Q: What does r²SCAN+rVV10 give for ThSb3N in P21/m?
A: The mean atomic volume is 26.2 A^3/atom.

Q: What does r²SCAN give for YBiO₃ in Ibca, No. 73 (no spin)?
A: The mean atomic volume is 16.0 A^3/atom.

Q: What does r²SCAN give for LaRu2SiC in Cmcm?
A: The mean atomic volume is 16.1 A^3/atom.

Q: What does r²SCAN give for PrFe₄As₁₂ in Im3̄, No. 204?
A: The mean atomic volume is 16.9 A^3/atom.